At the PET-OMAD-S (machine-learned potential) level, RuPt in No. 123 (ε<sub>biax</sub> = +1.6% in the (001) plane, all other strains zero) shows a lowest zone-centre optic mode frequency (negative when imaginary) of 152.3 cm⁻¹. According to PBE, CoFe in No. 221 (remark: doubtful: it includes the strain energy of another functional's geometry) has a total energy with respect to the Cmmm structure of -50.51 meV/atom. At the PBE+D3(BJ) level, In<sub>2</sub>Ga<sub>2</sub>AlSb<sub>5</sub> in No. 44 shows a lowest zone-centre optic mode frequency (negative when imaginary) of 36.72 cm⁻¹. According to PET-OMat-S (machine-learned potential), InGaAsSb in No. 25 (remark: without LO-TO splitting) has a maximum zone-center phonon frequency (no LO-TO splitting) of 210 cm⁻¹. According to CHGNet 0.3.0 (machine-learned potential), RuW<sub>7</sub> in No. 229 (+0.8% axial strain in the [111] direction) has a cell volume per atom of 16.0 Å³ per atom. According to rSCAN, L21 MnNi<sub>2</sub>Si has a DOS within ~0.2 eV of E<sub>F</sub> of 0.517 states/eV per atom, an average Fermi velocity of 5.105 10⁵ m/s, a spin polarization ratio near the Fermi energy of -24.70 % and a maximum site-projected spin moment of 3.639 Bohr magnetons. At the HSE06@PBE level, Bi3SbSeTe5 in Cm (+2% biaxial strain in the (100) plane, other dimensions held) shows a calculated energy gap of 0.42 eV. According to PBEsol, GaAlBN<sub>3</sub> in No. 156 (P = 5 GPa) has a lowest zone-centre optic mode frequency (negative when imaginary) of 136.3 cm⁻¹. According to PBE+D3(BJ), GeSiS<sub>4</sub> in No. 115 has an elastic stiffness coefficient c<sub>33</sub> of 27.68 GPa, an elastic stiffness coefficient c<sub>44</sub> of 12.20 GPa and a Poisson's ratio (Voigt–Reuss–Hill average) of 0.256. At the PBE level, PbSi<sub>4</sub>CGe<sub>4</sub> in No. 160 shows a DOS within ~0.2 eV of E<sub>F</sub> of 0.236 states/eV per atom. According to PBEsol, MgMnO3 in Pm-3m (remark: doubtful) has a DOS within ~0.2 eV of E<sub>F</sub> of 0.181 states/eV per atom and a spin polarization ratio near the Fermi energy of 89.57 %. According to PBEsol, CuAu-ordered GaAlN2 in P-4m2 has a total energy with respect to the R3m structure of -2.82 meV/atom. According to PBE+U, Mn<sub>4</sub>AuNi<sub>3</sub>O<sub>12</sub> in No. 204 has an a-axis lattice constant of 7.382 Å. At the CHGNet 0.3.0 (machine-learned potential) level, Ag4Cu3Al in Pmm2 (+2% biaxial strain in the (100) plane) shows a strain energy E<sub>s</sub> of 4.390 meV/atom and a mean in-plane stress σ<sub>∥</sub> (positive = tensile) of 2.339 GPa. According to PET-OMat-S (machine-learned potential), MgS (magnesium sulfide) in No. 186 ((0001) in-plane biaxial strain of -2%) has a strain energy E<sub>s</sub> of 5.862 meV/atom and a mean in-plane stress σ<sub>∥</sub> (positive = tensile) of -2.055 GPa. According to PBEsol, a sheet of NbS2 has an avg. NN distance r<sub>NN</sub> of 2.461 Å, a geometric thickness (center to center of the outermost atoms) of 3.082 Å, an a-axis lattice constant of 3.323 Å and an average distance from the Nb site to its 8 nearest neighbors of 2.676 Å.